First-principles data

Calculations on S at the Σ7 (321)[-111] symmetric tilt grain boundary in fcc Cu (most stable site, one solute atom per 0.96 nm²) with r2SCAN meta-GGA yield a shortest S–Cu interatomic distance involving the solute of 2.29 Å, a Bader charge of solute S of -0.81 e and a Voronoi polyhedral volume of the S solute atom of 11.4 Å3.